Computed values

| formula | space group | case | theory | remark | result |
|---|---|---|---|---|---|
| a 4-atom Fe cluster on bare β-Si3N4(0001) | - | lowest form found, unreacted with the surface | rev-vdW-DF2 | the same calculation in r2SCAN+rVV10 missed its lab check; an atom lies within the surface; the surface is metastable, as it has a lower form | binding energy per atom against isolated adatoms (positive if bound) 0.01 eV; energy per atom relative to the bulk metal 0.42 eV; binding energy per atom against free atoms (positive if bound) 4.62 eV; energy to split into adsorbed clusters of 2 and 2 atoms 0.57 eV |
| adsorbed Al(C2H5)3 on the Al-terminated (001) surface of θ-CuAl2 with a hexafluoroacetylacetonate (hfac) precoverage of 2.2 per nm² | - | 1.83 nm² cell, hfac: hexafluoroacetylacetonate | rev-vdW-DF2 | the layer rearranges into a lower form than its reference; the search may have missed a lower arrangement of the layer | longest Al-C bond length within the adsorbate 2.00 Å; longest C-C bond length within the adsorbate 1.54 Å |
| O vacancy near the Si(001)/SiO2 boundary (model no. 3) | - | interface 1, depth 5.6 Å into a-SiO2, 2 silicon neighbors | HISS | one site in one model; includes a wider rearrangement of the stack; not converged with the cell's size; the same calculation in HSE06 missed its lab check | transition level above valence band of Si (+2/0) 0.02 eV |
| atomic Cl adsorbed on Si-terminated CoSi2(111) precovered with 3.4 (EtCp) per nm² | - | 1.49 nm² surface supercell | optB88-vdW//rev-vdW-DF2 | the same calculation in rev-vdW-DF2 missed its lab check on clean surfaces; the layer rearranges into a lower form than its reference | adsorption energy (negative if bound) -2.94 eV |
| the reactant complex of the gas-phase abstraction Ru(EtCp)(dmpd) + F → Ru(CH3C(CH2)CHC(CH2)CH2)(EtCp) + HF | - | doublet; dmpd: 2,4-dimethylpentadienyl | PBE0-D3(BJ)//ωB97X-D3(BJ) | not checked against measurements | enthalpy at 298 K relative to the separated reactants -223.0 kJ/mol |
| amorphous SiO2 containing one OH for every six silicon atoms (simulated as Si36O75H6) | - | reaction Si-OH + H2S → Si-SH + H2O of one molecule with one Si-OH bond, attack at Si with 4 O nearest neighbors, breaking a typical 1.61 Å bond to O, which has 1 H and 1 Si as neighbors and a bond angle of 117° | r2SCAN on r2SCAN+rVV10 geometries | not checked against measurements; the glass is a bond-switching model | energy of the molecule beside the bond before it reacts (relative to the free gas and the empty glass) 0.07 eV |
| the reaction BH3* → BH2* + H* on Mo(321) precovered with 7.2 Cl per nm² | - | 1.11 nm² cell | harmonic transition-state theory on r2SCAN+rVV10//rev-vdW-DF2 | the same calculation in rev-vdW-DF2 missed its lab check on clean surfaces' barriers; the layer rearranges into a higher form than its reference, and a lower one may exist; any barrier to entering the layer is left out | log10 of the reaction probability per collision from the gas (300 °C, if the layer doesn't block it) 0.0 |
| zinc-blende GeSi | - | Co on the Si site, an ordered alloy, charge -1, spin 1, about Cs symmetry, nucleus: Si with 4 Ge at 2.39 to 2.41 Å, 3.96 Å from the atom with the most spin | r2SCAN on HSE06 geometries | the isotropic part lacks core polarization | isotropic ²⁹Si hyperfine coupling a -9.47 MHz; axial ²⁹Si hyperfine coupling b (A∥ = a + 2b) -1.22 MHz |
| sapphire (Al2O3) | - | H in an interstitial position, in the q = +1 charge state | r2SCAN + T-matrix | not checked against measurements; the defect's scattering is probably a little low; a charged defect's resonance can depend on the cell's size | lowest resonant phonon-scattering frequency (sharp or broad, from the scattering phase shifts) 9.1 THz |
| polar orthorhombic (Pca21) Hf0.25Zr0.75O2 with Sc on 6.25% of the cation sites and compensating vacancies on 1.56% of the O sites | - | stress-free, one quasi-random Zr23Hf7Sc2O63 cell, lowest unconstrained path found for polarization reversal in 32 formula units | LDA | not checked against measurements; its saddle is one of uniform reversal | switching barrier 27.1 meV per formula unit |
| α-cristobalite SiO2(101) at a hydroxyl coverage of 4.9 nm⁻² (one OH per silanol Si) | - | reaction O-H* + [Cu(iPr-amd)]2 → O-Cu2(iPr-amd)* + HiPr-amd (first ligand exchange; iPr-amd = N,N'-diisopropylacetamidinato), 1.63 nm² surface cell | rev-vdW-DF2//r2SCAN+rVV10 | r2SCAN+rVV10 missed its lab check on barriers | activation barrier (from the adsorbed state) 0.45 eV; transition-state energy (relative to the separated reactants) -1.09 eV; reverse barrier (from the adsorbed products) 0.04 eV; overall barrier (largest rise from any state to a later one, desorption included) 1.69 eV |
| wurtzite GaN | - | defect pair of Li on the Ga site and Li in an interstitial position, charge +1, spin 1, about Cs symmetry, nucleus: Ga with 4 N at 1.92 to 1.94 Å, 1.94 Å from the atom with the most spin, mean of 2 alike | PBEsol on HSE06 geometries | - | quadrupole coupling eQVzz/h of ⁶⁹Ga 9.58 MHz; net spin on the atom (in its Voronoi cell) -0.002 electrons |
| amorphous InGaO_x (In/Ga = 1/2) | - | O atom (bonded to 1 In and 2 Ga; 3.16 Å from the defect) at an O vacancy (charge 0; the missing O was bonded to 2 In and 1 Ga; nearest metals Ga at 1.4 Å, In at 2.1 Å, In at 2.5 Å, Ga at 2.9 Å and Ga at 3.3 Å) | LAK on r2SCAN geometries | such values missed their lab check; a learned potential made the glass | quadrupole coupling C_Q of ¹⁷O 5.37 MHz |
| bare monoclinic HfO2(-111) | - | F atom (in C5HF6O2; bonded to C; F-C 1.34 Å; one of 3 alike) of reacted hexafluoroacetylacetone (enol) (split into C5HF6O2 (on Hf) and H (on O)), coverage 0.76 per nm² | HSE06 ΔSCF on r2SCAN+rVV10 geometries | not checked against measurements; other products may be lower | core-level F 1s binding-energy shift (relative to F bonded to C in gaseous Hhfac, F-C 1.35 Å) -0.92 eV |
| Ru | P63/mmc | free-standing 1.17 nm thick (10-10) film, 10 atomic layers, both faces Ru-terminated and cut 0.78 Å above the next layer, with 8.7 Cl atoms/nm² adsorbed in an ordered layer on the top face, 300 K, current along [0001] | RPBE on rescaled r2SCAN geometries | not checked against measurements; functionals differ widely on its moments; the adsorbed atoms are so close that they probably repel and overlap | ballistic conductance per width 14.0 G₀/nm; ballistic conductance per cross-sectional area 0.915 ×10¹⁵ S/m²; ratio to the bulk's ballistic conductance per area 0.554; ratio to the bulk's conductivity (at the same constant relaxation time) 0.286; share of the ballistic conductance in the majority spin channel 52 %; ratio to the clean film's ballistic conductance (along the same crystal direction) 0.837 |
| Si | #227 | interstitial W at the Frank partial of vacancy type, Burgers vector 1/3⟨111⟩, line along ⟨110⟩, fault plane (111), core structure: 5/7 ring, with every atom fourfold, one defect per 15.4 Å of line | r²SCAN | this method missed its lab check | binding energy to the dislocation (positive if they attract, Fermi level 0.15 eV above the valence band) 1.53 eV; binding energy to the dislocation (positive if they attract, Fermi level 0.54 eV above the valence band) 1.53 eV |
| Dy2O3 | Ia-3 | Ni on Dy's site, on the 8a site with 6 O neighbours at a mean 2.28 Å | r2SCAN with HSE06 band edges | less sure for a partly filled d or f shell; a charge may not be stable; the host's gap may be too narrow; this method missed its lab check | transition level above valence band (+1/0) 1.63 eV; transition level below conduction band (+1/0) 3.82 eV; transition level above valence band (0/-1) 1.86 eV; transition level below conduction band (0/-1) 3.59 eV |
| c-BN | - | defect pair of C on the B site and Si on the B site, charge +1, spin 1/2, about Cs symmetry, nucleus: B with 4 N at 1.55 to 1.60 Å, 2.57 Å from the atom with the most spin, mean of 2 alike | r2SCAN on HSE06 geometries | this charge is never the stable one | quadrupole coupling eQVzz/h of ¹¹B 0.59 MHz; net spin on the atom (in its Voronoi cell) 0.009 electrons |
| InP | F-43m | Ga on P's site at the P core of the 30° Shockley partial, Burgers vector 1/6⟨112⟩, line along ⟨110⟩, glide plane (111), core structure: glide set, with its core atoms paired along the line, one defect per 16.7 Å of line | HSE06 on r2SCAN geometries | not checked against measurements | transition level above the bulk valence band (-1/-2, in the bulk) 1.09 eV |
| amorphous GaZnO_x (Ga/Zn = 5/1) | - | O atom (bonded to 1 Ga and 2 Zn; 3.35 Å from the defect) at interstitial H (charge +1; as a hydroxyl; nearest metals Ga at 2.3 Å, Ga at 2.5 Å, Zn at 2.6 Å, Ga at 2.6 Å and Zn at 3.1 Å) | LAK on r2SCAN geometries | such values missed their lab check; a learned potential made the glass | quadrupole coupling C_Q of ¹⁷O 3.15 MHz |
| ligand redistribution WOF4(g) + Al(C2H5)3(g) → WO(C2H5)F3(g) + Al(C2H5)2F(g) | - | - | ωB97X-D3(BJ) | - | transition-state entropy at 298 K and 1 bar (relative to the separated reactants, singlet path, step 2 of 2) -192.6 J/(mol K); zero-point contribution to the transition-state enthalpy (relative to the separated reactants, singlet path, step 2 of 2) 8.2 kJ/mol |
| the gas-phase reaction LaCp2(NHMe) → LaCp2 + NHMe | - | - | a collision-limit estimate on CCSD(T)//PBE0-D3(BJ) | not checked against measurements; a large T1 diagnostic | log10 of an upper bound on the high-pressure rate constant in s⁻¹ (200 °C) -21.5; log10 of an upper bound on the high-pressure rate constant in s⁻¹ (300 °C) -14.4; log10 of an upper bound on the high-pressure rate constant in s⁻¹ (400 °C) -9.4 |
| breakdown of HCOOH already adsorbed on rhodium (100) into HCO* and OH* | - | - | rev-vdW-DF2 | this method missed its lab check | activation barrier from the adsorbed reactant 0.28 eV; energy of the transition state relative to the gas-phase reactant -0.50 eV |
| elementary step AlH(CH3)2* → Al(CH3)2* + H* on NiAl(110) (Al/Ni termination, CH3 precoverage 7.5 nm⁻²) | - | 0.94 nm² surface supercell | r2SCAN+rVV10//rev-vdW-DF2 | this method puts whole depositions too far uphill; the layer rearranges into a lower form than its reference; an adsorbed state may be short-lived; the layer rearranges into a higher form than its reference, and a lower one may exist; the layer has a lower arrangement that the search missed | reaction energy (each species adsorbed separately) 0.08 eV |